[HSE06@PBE] SnCdTe₂ (#160), +1.5% shear strain between [1-100] and [11-20] (remark: doubtful: the step to a band edge, which was taken from another method's bands, may not hold here): computed Eg = 0.18 eV
[LAK] MnFePt₃Ni₃ (#25): computed Eg = 0.00 eV
[HSE06 hybrid DFT] rhombohedral MoS₂, +1.6% uniaxial strain along [11-20]: computed Eg = 1.31 eV
[r2SCAN meta-GGA] TiSiO₄ (#186), on the lattice of SnSiO4: computed Eg = 4.07 eV
[PBE0@PBE] HgZn₃S₂Se₂ (#38): computed Eg = 2.58 eV
[r2SCAN+rVV10] SeO₂ (#26): computed Eg = 3.88 eV
[DFT (PBE)] ordered Si₀.₂₅Ge₀.₇₅O₂ (#71), at 3 GPa: computed Eg = 2.44 eV
[DFT (PBEsol)] MgZnHf₂O₆ (#146), +1% biaxial strain in the (11-20) plane, other dimensions held: computed Eg = 4.06 eV
[DFT (PBE)] YLuSi₂O₇ (#5), +2.25% uniaxial strain along [010], other dimensions held: computed Eg = 4.64 eV
[PBEsol0] Li2FeO3 (Cmc21), +2% biaxial strain in the (100) plane, other dimensions held: computed Eg = 2.95 eV
[rev-vdW-DF2] Al₃Ta₃N₈ (#6): computed Eg = 2.03 eV
[DFT (PBEsol)] Ga2AlAsSb2 (Imm2), +3% shear strain between [001] and [100] (remark: doubtful: the gap is so narrow that the bands may be crossed or inverted): computed Eg = 0.03 eV